Relaxed structures from a DFT study of these cases:
- tetrakis(dimethylamido)hafnium adsorbed on a full inhibitor layer of aniline (bound by aniline → C6H6N* + ½ H2; 3.9 per nm²) on Mo(110), with half a layer of O in threefold hollows (2×1)
- the reaction Hf(NMe2)4 → C8H23HfN4* + H* (by C-H scission, on the surface's metal atoms; Hf(NMe2)4 = tetrakis(dimethylamido)hafnium) at a full inhibitor layer of aniline (bound by aniline → C6H6N* + ½ H2; 3.9 per nm²) on Mo(110), with half a layer of O in threefold hollows (2×1)
- the reaction [C6H6N]* + Hf(NMe2)4 → NMe2* + [C6H6N]Hf(NMe2)3 (Hf(NMe2)4 = tetrakis(dimethylamido)hafnium) at a full inhibitor layer of aniline (bound by aniline → C6H6N* + ½ H2; 3.9 per nm²) on Mo(110), with half a layer of O in threefold hollows (2×1)
- the reaction Hf(NMe2)4 → HfC6H18N3* + C2H6N* (Hf(NMe2)4 = tetrakis(dimethylamido)hafnium) at a full inhibitor layer of aniline (bound by aniline → C6H6N* + ½ H2; 3.9 per nm²) on Mo(110), with half a layer of O in threefold hollows (2×1)
- tetrakis(dimethylamido)hafnium adsorbed on a full inhibitor layer of aniline (bound by aniline → C6H6N* + ½ H2; 3.9 per nm²), less one molecule per cell, on Mo(110), with half a layer of O in threefold hollows (2×1)
- the reaction Hf(NMe2)4 → C8H23HfN4* + H* (by C-H scission, on the surface's metal atoms; Hf(NMe2)4 = tetrakis(dimethylamido)hafnium) at a full inhibitor layer of aniline (bound by aniline → C6H6N* + ½ H2; 3.9 per nm²), less one molecule per cell, on Mo(110), with half a layer of O in threefold hollows (2×1)
- the reaction [C6H5N]H* + Hf(NMe2)4 → [C6H5N]Hf(NMe2)3* + HNMe2 (Hf(NMe2)4 = tetrakis(dimethylamido)hafnium) at a full inhibitor layer of aniline (bound by aniline → C6H6N* + ½ H2; 3.9 per nm²), less one molecule per cell, on Mo(110), with half a layer of O in threefold hollows (2×1)
- the reaction Hf(NMe2)4 → HfC6H18N3* + C2H6N* (Hf(NMe2)4 = tetrakis(dimethylamido)hafnium) at a full inhibitor layer of aniline (bound by aniline → C6H6N* + ½ H2; 3.9 per nm²), less one molecule per cell, on Mo(110), with half a layer of O in threefold hollows (2×1)

They can include metastable forms and reference structures, such as a clean host or a free molecule. Learned potentials proposed many of the starting structures, and made any amorphous part.

A slab (C50H66HfMo104N11O13), relaxed in r2SCAN+rVV10 with the first 52 atoms held:
245
Lattice="13.7045 0 0 -5.4097 13.2607 0 0 0 32.5" pbc="T T F"
Mo 2.164 0.51 6
Mo 9.016 0.51 6
Mo -0.361 1.53 6
Mo 6.492 1.53 6
Mo 3.967 2.55 6
Mo 10.819 2.55 6
Mo 1.443 3.57 6
Mo 8.295 3.57 6
Mo -1.082 4.59 6
Mo 5.77 4.59 6
Mo 3.246 5.61 6
Mo 10.098 5.61 6
Mo 0.721 6.63 6
Mo 7.573 6.63 6
Mo -1.803 7.65 6
Mo 5.049 7.65 6
Mo 2.525 8.671 6
Mo 9.377 8.671 6
Mo 0 9.691 6
Mo 6.852 9.691 6
Mo -2.525 10.711 6
Mo 4.328 10.711 6
Mo 1.803 11.731 6
Mo 8.655 11.731 6
Mo -0.721 12.751 6
Mo 6.131 12.751 6
Mo 0 0 8.223
Mo 6.852 0 8.223
Mo 4.328 1.02 8.223
Mo 11.18 1.02 8.223
Mo 1.803 2.04 8.223
Mo 8.655 2.04 8.223
Mo -0.721 3.06 8.223
Mo 6.131 3.06 8.223
Mo 3.606 4.08 8.223
Mo 10.459 4.08 8.223
Mo 1.082 5.1 8.223
Mo 7.934 5.1 8.223
Mo -1.443 6.12 8.223
Mo 5.41 6.12 8.223
Mo 2.885 7.14 8.223
Mo 9.737 7.14 8.223
Mo 0.361 8.161 8.223
Mo 7.213 8.161 8.223
Mo -2.164 9.181 8.223
Mo 4.688 9.181 8.223
Mo 2.164 10.201 8.223
Mo 9.016 10.201 8.223
Mo -0.361 11.221 8.223
Mo 6.492 11.221 8.223
Mo -2.885 12.241 8.223
Mo 3.967 12.241 8.223
Mo 2.198 0.519 10.42
Mo -0.364 1.531 10.443
Mo 3.996 2.568 10.447
Mo 10.855 2.56 10.421
Mo 8.288 3.573 10.443
Mo -1.053 4.602 10.447
Mo 5.809 4.605 10.417
Mo 3.239 5.619 10.441
Mo 0.757 6.632 10.427
Mo -1.805 7.647 10.449
Mo 9.413 8.67 10.425
Mo 6.848 9.683 10.443
Mo 4.36 10.713 10.426
Mo 1.799 11.737 10.428
Mo 9.024 0.514 10.466
Mo 6.484 1.55 10.465
Mo 1.436 3.563 10.486
Mo 10.091 5.605 10.489
Mo 7.604 6.641 10.452
Mo 5.038 7.651 10.492
Mo 2.549 8.683 10.453
Mo -0.015 9.693 10.495
Mo -2.501 10.72 10.472
Mo 8.668 11.73 10.47
Mo -0.715 12.757 10.475
Mo 6.136 12.762 10.464
Mo 3.79 4.056 12.537
Mo -1.261 6.081 12.549
Mo 7.398 8.119 12.547
Mo 2.336 10.178 12.543
Mo 8.819 2.003 12.572
Mo 9.006 10.203 12.645
Mo 3.971 12.249 12.637
Mo -5.254 13.224 12.589
Mo 4.29 1.009 12.749
Mo 11.265 1.059 12.726
Mo 1.765 2.07 12.653
Mo -0.753 3.036 12.735
Mo 10.431 4.096 12.655
Mo 7.901 5.059 12.736
Mo 5.377 6.135 12.661
Mo 2.842 7.098 12.745
Mo 0.331 8.168 12.667
Mo -0.232 11.188 12.743
Mo 6.441 11.173 12.724
Mo -2.813 12.295 12.715
Mo 1.397 13.243 12.736
Mo 6.208 3.07 12.75
Mo 1.15 5.122 12.775
Mo 9.796 7.155 12.781
Mo -2.219 9.136 12.75
Mo 4.755 9.196 12.785
O 8.487 0.433 13.793
O 3.368 2.552 13.79
O -1.681 4.552 13.808
O 6.975 6.587 13.802
O 1.945 8.648 13.801
O -3.135 10.645 13.834
O 8.099 11.631 13.799
O 5.529 12.665 13.829
O 5.917 1.442 13.9
O 0.896 3.429 13.877
O 9.548 5.456 13.876
O 4.495 7.503 13.877
O -0.571 9.533 13.875
N 12.335 1.79 14.431
N 1.072 11.854 14.387
N -1.886 13.125 14.448
N 7.275 3.84 14.462
N 2.178 5.914 14.483
N -2.914 7.963 14.493
N 5.834 9.979 14.471
H 2.006 11.424 14.479
H -0.48 1.384 14.737
H 8.169 3.439 14.753
H 3.049 5.508 14.823
H 6.699 9.522 14.768
H -2.051 7.553 14.853
H -1.069 12.671 14.852
H 4.667 3.744 15.175
H -0.391 5.562 15.212
H 8.313 7.293 15.345
H -4.338 12.413 15.308
H 9.875 1.161 15.358
H 3.33 9.684 15.46
C 2.806 0.394 15.569
C 11.696 2.283 15.609
C 6.675 4.368 15.636
C 1.509 6.503 15.59
C 10.071 8.513 15.6
C 5.279 10.582 15.638
H 7.163 0.762 15.822
C 0.147 6.29 15.806
C 0.732 12.138 15.762
C 10.396 1.905 15.947
C 5.298 4.298 15.86
C 8.771 8.101 15.899
C -3.888 13.21 15.884
H -0.218 10.25 16.004
C 3.956 10.368 16.024
H 4.421 1.674 16.142
H -2.047 9.833 16.142
H 7.115 11.578 16.098
H -0.287 3.42 16.182
H 3.278 7.484 16.304
C 6.6 0.036 16.393
C 3.425 1.335 16.392
C 12.402 3.147 16.448
H 8.556 5.027 16.432
C -3.041 9.496 16.394
C 6.094 11.407 16.42
C 2.216 7.332 16.466
C 0.042 11.177 16.498
C 7.486 4.971 16.603
C -0.515 6.95 16.839
C 8.07 8.691 16.95
C 0.858 0.464 16.996
C 4.74 4.86 17.005
H -1.571 6.765 17.002
C 9.801 2.421 17.095
H 13.564 0.113 17.228
H 3.668 4.793 17.163
H 7.059 8.358 17.163
C 3.461 10.979 17.175
H 8.794 2.112 17.355
C -3.739 10.079 17.441
C 2.767 1.824 17.511
C 1.552 7.982 17.494
H 2.435 10.805 17.471
C 11.802 3.657 17.59
C 5.593 12.011 17.561
C 6.328 0.238 17.739
C 6.926 5.517 17.748
C 0.18 7.815 17.673
C 8.66 9.684 17.721
C 1.477 1.398 17.814
C -0.24 11.396 17.841
C 10.494 3.304 17.914
C 4.271 11.804 17.943
C 5.548 5.48 17.95
H -3.272 10.868 18.018
H 3.267 2.546 18.147
H 6.673 1.146 18.222
H -1.346 4.34 18.225
H 2.11 8.63 18.159
H 6.227 12.664 18.151
H 0.978 4.24 18.365
H -0.783 10.643 18.4
H 7.571 5.993 18.477
H -0.341 8.332 18.47
H 8.105 10.151 18.526
C 0.195 12.559 18.466
H 0.962 1.79 18.682
H 10.451 7.569 18.695
H 10.023 3.707 18.803
H 5.11 5.917 18.84
H 3.872 12.284 18.829
H 1.699 5.756 18.908
H 11.051 5.938 19.05
C 1.327 4.788 19.253
C 10.684 6.859 19.503
H -0.025 12.731 19.513
H 2.179 4.222 19.666
H 1.752 9.901 19.908
H -0.602 3.045 19.986
H 9.732 6.633 20.012
N 0.278 4.957 20.238
H 3.222 7.893 20.249
H -2.663 9.421 20.348
N -2.044 7.389 20.426
H 0.148 9.897 20.652
C -0.168 3.684 20.768
C 1.18 9.566 20.789
N 1.24 8.135 20.968
Hf -0.242 6.738 21.098
C 2.602 7.667 21.131
C -2.507 8.604 21.069
H 0.661 3.123 21.228
H 2.627 6.579 21.272
H -0.933 3.831 21.536
H 10.245 8.446 21.598
H 1.592 10.104 21.657
H -1.782 8.953 21.816
H 3.093 8.124 22.004
H 11.107 5.89 22.846
N -0.561 6.346 23.073
C -1.827 5.909 23.621
H 1.409 6.768 23.669
H -1.759 4.898 24.055
C 0.46 6.43 24.094
H -2.175 6.578 24.423
H 0.637 5.456 24.576
H 0.184 7.139 24.89

A slab (C50H66HfMo104N11O13), relaxed in r2SCAN+rVV10 with the first 52 atoms held:
245
Lattice="13.7045 0 0 -5.4097 13.2607 0 0 0 32.5" pbc="T T F"
Mo 2.164 0.51 6
Mo 9.016 0.51 6
Mo -0.361 1.53 6
Mo 6.492 1.53 6
Mo 3.967 2.55 6
Mo 10.819 2.55 6
Mo 1.443 3.57 6
Mo 8.295 3.57 6
Mo -1.082 4.59 6
Mo 5.77 4.59 6
Mo 3.246 5.61 6
Mo 10.098 5.61 6
Mo 0.721 6.63 6
Mo 7.573 6.63 6
Mo -1.803 7.65 6
Mo 5.049 7.65 6
Mo 2.525 8.671 6
Mo 9.377 8.671 6
Mo 0 9.691 6
Mo 6.852 9.691 6
Mo -2.525 10.711 6
Mo 4.328 10.711 6
Mo 1.803 11.731 6
Mo 8.655 11.731 6
Mo -0.721 12.751 6
Mo 6.131 12.751 6
Mo 0 0 8.223
Mo 6.852 0 8.223
Mo 4.328 1.02 8.223
Mo 11.18 1.02 8.223
Mo 1.803 2.04 8.223
Mo 8.655 2.04 8.223
Mo -0.721 3.06 8.223
Mo 6.131 3.06 8.223
Mo 3.606 4.08 8.223
Mo 10.459 4.08 8.223
Mo 1.082 5.1 8.223
Mo 7.934 5.1 8.223
Mo -1.443 6.12 8.223
Mo 5.41 6.12 8.223
Mo 2.885 7.14 8.223
Mo 9.737 7.14 8.223
Mo 0.361 8.161 8.223
Mo 7.213 8.161 8.223
Mo -2.164 9.181 8.223
Mo 4.688 9.181 8.223
Mo 2.164 10.201 8.223
Mo 9.016 10.201 8.223
Mo -0.361 11.221 8.223
Mo 6.492 11.221 8.223
Mo -2.885 12.241 8.223
Mo 3.967 12.241 8.223
Mo 2.199 0.52 10.421
Mo -0.363 1.531 10.442
Mo 3.996 2.568 10.446
Mo 10.855 2.56 10.421
Mo 8.288 3.573 10.443
Mo -1.053 4.602 10.447
Mo 5.809 4.605 10.417
Mo 3.239 5.619 10.441
Mo 0.758 6.632 10.427
Mo -1.805 7.647 10.45
Mo 9.413 8.67 10.424
Mo 6.849 9.683 10.443
Mo 4.36 10.714 10.426
Mo 1.799 11.736 10.429
Mo 9.024 0.514 10.466
Mo 6.484 1.549 10.465
Mo 1.436 3.563 10.486
Mo 10.092 5.605 10.489
Mo 7.604 6.641 10.451
Mo 5.039 7.652 10.491
Mo 2.549 8.683 10.454
Mo -0.015 9.693 10.495
Mo -2.501 10.72 10.472
Mo 8.669 11.731 10.47
Mo -0.715 12.757 10.475
Mo 6.136 12.762 10.464
Mo 3.792 4.055 12.536
Mo -1.26 6.08 12.548
Mo 7.399 8.119 12.547
Mo 2.336 10.177 12.546
Mo 8.82 2.003 12.571
Mo 9.005 10.203 12.645
Mo 3.971 12.249 12.636
Mo -5.254 13.224 12.588
Mo 4.29 1.009 12.75
Mo 11.265 1.058 12.726
Mo 1.766 2.071 12.653
Mo -0.753 3.036 12.736
Mo 10.431 4.096 12.655
Mo 7.9 5.059 12.736
Mo 5.378 6.136 12.661
Mo 2.843 7.098 12.746
Mo 0.331 8.169 12.667
Mo -0.233 11.188 12.742
Mo 6.442 11.173 12.724
Mo -2.813 12.294 12.715
Mo 1.398 13.243 12.736
Mo 6.207 3.07 12.75
Mo 1.149 5.123 12.776
Mo 9.796 7.155 12.782
Mo -2.219 9.136 12.75
Mo 4.755 9.196 12.785
O 8.488 0.433 13.793
O 3.369 2.553 13.79
O -1.68 4.552 13.809
O 6.975 6.586 13.803
O 1.943 8.646 13.803
O -3.134 10.644 13.833
O 8.1 11.632 13.798
O 5.53 12.665 13.829
O 5.918 1.441 13.9
O 0.896 3.429 13.877
O 9.548 5.456 13.876
O 4.496 7.504 13.877
O -0.571 9.534 13.874
N 12.336 1.788 14.43
N 1.075 11.849 14.385
N -1.885 13.125 14.449
N 7.277 3.839 14.461
N 2.181 5.913 14.483
N -2.914 7.962 14.493
N 5.837 9.977 14.469
H 2.009 11.42 14.478
H -0.48 1.381 14.736
H 8.17 3.436 14.752
H 3.053 5.506 14.821
H 6.701 9.52 14.767
H -2.052 7.551 14.852
H -1.067 12.67 14.852
H 4.669 3.747 15.179
H -0.39 5.571 15.209
H 8.309 7.3 15.342
H -4.33 12.4 15.314
H 9.877 1.156 15.358
H 3.335 9.672 15.461
C 2.806 0.392 15.57
C 11.696 2.28 15.609
C 6.679 4.368 15.637
C 1.515 6.499 15.594
C 10.072 8.513 15.601
C 5.28 10.579 15.638
H 7.146 0.759 15.823
C 0.151 6.292 15.808
C 0.732 12.126 15.76
C 10.397 1.901 15.948
C 5.303 4.299 15.864
C 8.77 8.106 15.897
C -3.884 13.201 15.888
H -0.203 10.23 16.001
C 3.959 10.359 16.025
H 4.415 1.683 16.137
H -2.041 9.824 16.146
H 7.111 11.585 16.093
H -0.287 3.418 16.182
H 3.288 7.469 16.313
C 6.59 0.028 16.393
C 3.421 1.339 16.389
C 12.403 3.144 16.449
H 8.563 5.025 16.427
C -3.036 9.492 16.397
C 6.093 11.408 16.418
C 2.226 7.319 16.475
C 0.05 11.159 16.495
C 7.494 4.971 16.601
C -0.506 6.947 16.847
C 8.071 8.697 16.949
C 0.861 0.453 16.999
C 4.749 4.862 17.01
H -1.564 6.766 17.008
C 9.802 2.416 17.096
H 13.569 0.097 17.235
H 3.677 4.797 17.17
H 7.059 8.368 17.16
C 3.463 10.968 17.177
H 8.795 2.106 17.356
C -3.733 10.075 17.444
C 2.763 1.827 17.507
C 1.566 7.964 17.509
H 2.437 10.79 17.474
C 11.802 3.653 17.591
C 5.59 12.012 17.558
C 6.317 0.226 17.74
C 6.937 5.517 17.747
C 0.193 7.801 17.688
C 8.664 9.687 17.721
C 1.476 1.394 17.813
C -0.233 11.374 17.839
C 10.495 3.298 17.915
C 4.269 11.798 17.942
C 5.559 5.482 17.953
H -3.262 10.862 18.024
H 3.259 2.554 18.14
H 6.222 12.668 18.146
H 6.655 1.137 18.223
H -1.346 4.335 18.226
H 2.127 8.605 18.177
H 0.97 4.237 18.376
H -0.769 10.616 18.398
H 7.585 5.993 18.475
H -0.324 8.312 18.492
H 8.111 10.155 18.527
C 0.192 12.54 18.465
H 0.959 1.787 18.681
H 10.453 7.569 18.7
H 10.023 3.701 18.805
H 5.124 5.92 18.844
H 3.87 12.277 18.828
H 1.691 5.746 18.938
H 11.066 5.938 19.028
C 1.316 4.776 19.271
C 10.685 6.846 19.496
H -0.03 12.709 19.513
H 2.165 4.203 19.682
H 1.706 9.873 19.921
H -0.619 3.027 19.986
H 9.73 6.599 19.99
N 0.263 4.936 20.254
H 3.19 7.869 20.293
N -2.058 7.367 20.44
H -2.7 9.392 20.395
H 0.106 9.871 20.673
C -0.182 3.657 20.773
C 1.14 9.547 20.809
N 1.206 8.119 21.004
Hf -0.261 6.71 21.125
C -2.544 8.562 21.102
H 0.649 3.091 21.225
C 2.568 7.655 21.177
H 2.594 6.569 21.335
H -0.944 3.795 21.545
H 10.202 8.383 21.614
H 1.554 10.096 21.668
H -1.833 8.904 21.865
H 3.056 8.125 22.044
H 11.151 5.672 22.784
N -0.584 6.327 23.102
C -1.83 5.783 23.596
H 1.3 6.955 23.784
H -1.691 4.794 24.061
C 0.369 6.533 24.17
H -2.285 6.436 24.358
H 0.614 5.592 24.686
H -0.018 7.227 24.932

A slab (C50H66HfMo104N11O13), relaxed in r2SCAN+rVV10 with the first 52 atoms held:
245
Lattice="13.7045 0 0 -5.4097 13.2607 0 0 0 32.5" pbc="T T F"
Mo 2.164 0.51 6
Mo 9.016 0.51 6
Mo -0.361 1.53 6
Mo 6.492 1.53 6
Mo 3.967 2.55 6
Mo 10.819 2.55 6
Mo 1.443 3.57 6
Mo 8.295 3.57 6
Mo -1.082 4.59 6
Mo 5.77 4.59 6
Mo 3.246 5.61 6
Mo 10.098 5.61 6
Mo 0.721 6.63 6
Mo 7.573 6.63 6
Mo -1.803 7.65 6
Mo 5.049 7.65 6
Mo 2.525 8.671 6
Mo 9.377 8.671 6
Mo 0 9.691 6
Mo 6.852 9.691 6
Mo -2.525 10.711 6
Mo 4.328 10.711 6
Mo 1.803 11.731 6
Mo 8.655 11.731 6
Mo -0.721 12.751 6
Mo 6.131 12.751 6
Mo 0 0 8.223
Mo 6.852 0 8.223
Mo 4.328 1.02 8.223
Mo 11.18 1.02 8.223
Mo 1.803 2.04 8.223
Mo 8.655 2.04 8.223
Mo -0.721 3.06 8.223
Mo 6.131 3.06 8.223
Mo 3.606 4.08 8.223
Mo 10.459 4.08 8.223
Mo 1.082 5.1 8.223
Mo 7.934 5.1 8.223
Mo -1.443 6.12 8.223
Mo 5.41 6.12 8.223
Mo 2.885 7.14 8.223
Mo 9.737 7.14 8.223
Mo 0.361 8.161 8.223
Mo 7.213 8.161 8.223
Mo -2.164 9.181 8.223
Mo 4.688 9.181 8.223
Mo 2.164 10.201 8.223
Mo 9.016 10.201 8.223
Mo -0.361 11.221 8.223
Mo 6.492 11.221 8.223
Mo -2.885 12.241 8.223
Mo 3.967 12.241 8.223
Mo -0.322 1.53 10.433
Mo 10.847 2.55 10.398
Mo 8.28 3.571 10.446
Mo 5.804 4.589 10.424
Mo 3.256 5.612 10.432
Mo 0.762 6.647 10.418
Mo 7.597 6.642 10.447
Mo -1.799 7.643 10.449
Mo 2.553 8.675 10.449
Mo 9.418 8.667 10.411
Mo 6.846 9.695 10.44
Mo 4.352 10.712 10.45
Mo 1.818 11.719 10.434
Mo 6.156 12.763 10.448
Mo 2.18 0.51 10.484
Mo 9.024 0.512 10.452
Mo 6.483 1.527 10.479
Mo 3.978 2.561 10.464
Mo 1.449 3.582 10.461
Mo -1.048 4.596 10.456
Mo 10.094 5.605 10.488
Mo 5.039 7.646 10.489
Mo 0.014 9.695 10.509
Mo -2.499 10.72 10.473
Mo 8.67 11.726 10.495
Mo -0.724 12.749 10.451
Mo 7.417 8.119 12.531
Mo 6.854 0.073 12.606
Mo 11.379 1.015 12.596
Mo 8.813 2.028 12.581
Mo -0.738 3.099 12.63
Mo 3.783 4.025 12.566
Mo 10.423 4.109 12.638
Mo -1.248 6.097 12.579
Mo 8.994 10.215 12.645
Mo 4.002 12.286 12.633
Mo 1.188 5.144 12.702
Mo 7.893 5.065 12.743
Mo 5.38 6.151 12.659
Mo 2.854 7.145 12.731
Mo 9.805 7.133 12.747
Mo 0.364 8.179 12.654
Mo -2.201 9.135 12.733
Mo 2.366 10.226 12.715
Mo -0.228 11.209 12.728
Mo 6.473 11.225 12.742
Mo -2.705 12.182 12.687
Mo 0.067 0.041 12.775
Mo 4.299 0.992 12.765
Mo 1.761 2.037 12.752
Mo 6.201 3.089 12.759
Mo 4.749 9.225 12.772
H 10.276 2.335 13.693
O 8.442 0.419 13.812
O 0.802 3.534 13.827
O -1.676 4.505 13.8
O 6.98 6.611 13.804
O -0.574 9.535 13.848
O 5.954 1.404 13.886
O 3.397 2.523 13.869
O 9.531 5.475 13.89
O 4.502 7.525 13.872
O 1.953 8.589 13.865
O -3.161 10.568 13.85
O 8.126 11.604 13.881
O 5.548 12.723 13.86
N 2.269 5.843 14.421
N -2.779 7.835 14.445
N 5.919 9.926 14.428
N 1.353 11.356 14.36
H 1.989 12.157 14.363
N -1.522 12.815 14.436
N 1.016 0.932 14.462
N 7.217 3.881 14.477
H 6.834 9.498 14.584
H -0.522 12.635 14.562
H 3.202 5.497 14.659
H -1.853 7.463 14.666
H 1.826 0.422 14.804
H 8.096 3.459 14.776
H -0.253 5.336 15.247
H 8.306 7.799 15.162
H 4.727 3.338 15.31
H 10.404 3.507 15.498
H 3.471 9.584 15.525
C 6.567 4.405 15.628
C 1.669 6.224 15.647
H 12.522 0.03 15.68
H 9.77 1.311 15.665
C 0.43 1.446 15.66
C -3.348 8.216 15.679
C 5.483 10.325 15.717
H 0.488 9.204 15.844
H -3.337 11.327 15.798
C 1.076 11.262 15.752
C -1.986 12.995 15.792
H 1.926 2.954 15.902
C 5.251 4.05 15.934
C 8.98 8.187 15.916
H 7.082 0.048 15.998
C 0.345 5.901 15.95
H 4.695 1.43 16.089
C 13.019 0.827 16.221
H 8.237 5.618 16.198
C 4.193 10.066 16.176
H 7.414 11.111 16.218
C 1.067 2.477 16.355
H 3.461 7.165 16.356
C 0.608 10.12 16.401
C -2.931 12.148 16.374
C 3.954 0.787 16.546
C 7.236 5.299 16.467
H -1.439 8.646 16.538
C 1.319 12.418 16.511
C 10.493 3.638 16.576
C 2.446 6.882 16.609
C 6.414 10.912 16.585
C 9.498 1.495 16.706
C -2.502 8.612 16.722
H 11.553 3.571 16.841
H 10.11 4.621 16.853
C 4.615 4.583 17.051
H 8.99 0.697 17.246
C -0.177 6.203 17.203
C 8.47 8.575 17.15
N 9.761 2.596 17.306
H 3.592 4.294 17.269
H 7.398 8.558 17.301
H -1.205 5.937 17.421
C 12.603 1.183 17.498
C 3.853 10.364 17.491
C 0.618 2.857 17.61
C 6.591 5.836 17.574
C -3.352 12.376 17.681
C 3.53 0.998 17.848
H 2.854 10.139 17.838
C 0.333 10.175 17.764
H 11.779 0.643 17.946
C 5.279 5.486 17.872
C 1.924 7.154 17.864
C 6.069 11.198 17.896
C 1.08 12.444 17.873
C -3.015 8.986 17.953
H 1.119 3.662 18.137
H -4.098 11.717 18.11
C -0.456 2.196 18.198
H 7.119 6.544 18.198
C 0.61 6.808 18.174
C 9.315 8.977 18.176
H -0.037 9.283 18.252
H 6.691 0.09 18.43
C 2.579 0.163 18.424
H 3.918 1.843 18.405
C 4.785 10.92 18.359
H 7.02 3.497 18.548
C 0.558 11.325 18.509
H 2.544 7.66 18.597
H 6.816 11.624 18.558
H 6.011 2.06 18.657
H 4.775 5.921 18.727
H -2.338 9.319 18.732
H 10.623 6.245 18.898
H 8.908 9.291 19.131
H -0.789 2.467 19.194
H 11.406 4.685 19.211
H 0.203 7.02 19.157
C 6.595 2.768 19.256
H 2.233 0.344 19.436
H 4.513 11.114 19.391
Hf 9.384 2.906 19.492
C 10.719 5.436 19.634
H 0.334 11.345 19.569
H 10.083 0.224 19.76
H 5.904 3.328 19.899
N 7.641 2.107 20.022
N 9.427 4.844 19.956
H 8.421 6.693 19.971
H 11.784 0.216 20.23
C 10.789 0.572 20.527
H 11.211 5.845 20.528
H 6.507 0.415 20.579
C 8.523 5.785 20.578
N 10.755 2.019 20.653
H 7.535 5.339 20.699
C 7.137 1.196 21.023
H 12.706 2.212 21.435
H 10.515 0.076 21.468
H 7.964 0.714 21.547
H 8.89 6.089 21.568
C 11.671 2.506 21.659
H 11.629 3.594 21.72
H 6.524 1.726 21.764
H 11.425 2.1 22.65
